{"compound": "CoY7I12", "space_group": "R-3", "method": "r2SCAN+rVV10", "formation enthalpy [eV/atom]": -1.41}
{"compound": "Rh2La3", "space_group": "P-3m1", "method": "r2SCAN", "main component V_zz of the EFG tensor at Rh [×10²¹ V/m²]": -3.19, "(V_xx − V_yy)/V_zz at the Rh site": 0.00}
{"compound": "BaIn2Ga4", "space_group": "Immm", "method": "r2SCAN", "real part of the dielectric function at 633 nm": -3.7, "ε_2 at 633 nm": 34}
{"compound": "Ac3PmRb4O8", "space_group": "R-3m", "method": "r2SCAN", "E(VB) − E(VB−1) [eV]": 0.00}
{"compound": "Ca2Ni3SnGe", "space_group": "Pmma", "method": "r2SCAN", "computed fundamental gap including spin–orbit effects [eV]": 0.00}
{"compound": "Mg9Si5", "space_group": "P63/m", "method": "r2SCAN", "bulk modulus B [GPa]": 62.3}
{"compound": "Zn3Ag9Ca2", "space_group": "C222", "method": "r2SCAN", "Ag 4d electron count per atom (filled states)": 9.9, "occupied Ag 4d band center relative to the Fermi level [eV]": -5.12, "Zn 3d electron count per atom (filled states)": 10, "occupied Zn 3d band center relative to the Fermi level [eV]": -7.55}
{"compound": "Zn2Zr", "space_group": "P63/mmc", "method": "r2SCAN", "Zr 4d electron count per atom (filled states)": 3.6, "occupied Zr 4d band center relative to the Fermi level [eV]": -1.65, "Zn 3d electron count per atom (filled states)": 9.9, "occupied Zn 3d band center relative to the Fermi level [eV]": -7.16}
{"compound": "TiNpK2O6", "space_group": "Fm-3m", "method": "r2SCAN", "magnetization M [μB/atom]": 0.00}
{"compound": "PtPdNi2", "space_group": "P4/mmm", "method": "r2SCAN", "magnitude of the Ni spin magnetic moment with spin-orbit coupling [Bohr magnetons]": 0.94, "magnitude of the Pd spin magnetic moment with spin-orbit coupling [Bohr magnetons]": 0.36, "magnitude of the Pt spin magnetic moment with spin-orbit coupling [Bohr magnetons]": 0.39, "net spin moment with SOC [μB per formula unit]": 2.48}
{"compound": "FeCr3Ta4", "space_group": "Pmmm", "method": "r2SCAN", "imaginary part of the interband dielectric function at 0.5 eV": 51, "imaginary part of the interband dielectric function at 0.75 eV": 41, "imaginary part of the interband dielectric function at 1 eV": 31, "imaginary part of the interband dielectric function at 1.25 eV": 23, "imaginary part of the interband dielectric function at 1.5 eV": 22, "imaginary part of the interband dielectric function at 2 eV": 26}
{"compound": "PaOAt2", "space_group": "R3m", "method": "r2SCAN+rVV10", "electron effective mass m* [m₀]": 0.45}
{"compound": "AuCuCs2Br2Cl4", "space_group": "I4/mmm", "method": "r2SCAN+rVV10", "E(VB) − E(VB−1) [eV]": 0.65}
{"compound": "AgLa4N2", "space_group": "Cmcm", "method": "r2SCAN", "maximum ρλ over the transport axes [×10⁻¹⁶ Ω m²]": 42.4, "spin polarization of the current [%]": 8}
{"compound": "Cu2Ni3Sc4", "space_group": "C2/m", "method": "r2SCAN", "volume per atom [Å³/atom]": 15.7}
{"compound": "PdNiS2", "space_group": "P-4m2", "method": "r2SCAN", "Ni 3d contribution to N(E_F) in states per eV per Ni atom": 0.31, "Pd 4d contribution to N(E_F) in states per eV per Pd atom": 0.077, "S 3p contribution to N(E_F) in states per eV per S atom": 0.030}
{"compound": "CuNi2Sc2", "space_group": "Immm", "method": "r2SCAN", "C44 [GPa]": 19.7, "C55 [GPa]": 23.4, "C66 [GPa]": 59.0}
{"compound": "Al2RaSb2O7", "space_group": "R32", "method": "r2SCAN", "formation enthalpy [eV/atom]": -2.53}
{"compound": "K2SeBr6", "space_group": "P4/mnc", "method": "HSE06", "computed minimum direct energy gap [eV]": 2.83, "computed fundamental gap including spin–orbit effects [eV]": 2.40}
{"compound": "Au5PtLi2", "space_group": "I4/mmm", "method": "r2SCAN", "Pt 5d electron count per atom (filled states)": 9.3, "occupied Pt 5d band center relative to the Fermi level [eV]": -2.43, "Au 5d electron count per atom (filled states)": 9.7, "occupied Au 5d band center relative to the Fermi level [eV]": -4.41}
{"compound": "Co4Ti3Zr", "space_group": "P4/mmm", "method": "r2SCAN", "C11 [GPa]": 251, "C12 [GPa]": 92.1, "C13 [GPa]": 103, "C33 [GPa]": 251, "C44 [GPa]": 78.3, "C66 [GPa]": 81.1}
{"compound": "CdGeTeO6", "space_group": "P-31c", "method": "r2SCAN shifted to the HSE06 gap", "absorption threshold for vertical transitions at α = 1 μm⁻¹ [eV]": 4.24, "computed energy difference ΔE (absorption onset minus band gap) [eV]": 0.40, "absorption threshold for vertical transitions at α = 10 μm⁻¹ [eV]": 5.27, "direct absorption coefficient at 589 nm [per μm]": 0.00, "ideal solar cell efficiency for a 0.5 μm thick absorber with direct absorption only [%]": 0.0}
{"compound": "PdMn2Te4", "space_group": "Fd-3m", "method": "r2SCAN+rVV10", "Mn 3d electron count per atom (filled states)": 5.5, "occupied Mn 3d band center relative to the Fermi level [eV]": -3.47, "Pd 4d electron count per atom (filled states)": 9.3, "occupied Pd 4d band center relative to the Fermi level [eV]": -2.82, "Te 5s electron count per atom (filled states)": 1.8, "occupied Te 5s band center relative to the Fermi level [eV]": -11.59}
{"compound": "GaRbBr4", "space_group": "Pnma", "method": "r2SCAN+rVV10", "magnitude of the Ga quadrupole coupling constant [MHz]": 3.20, "highest nuclear quadrupole resonance frequency of gallium [MHz]": 1.76}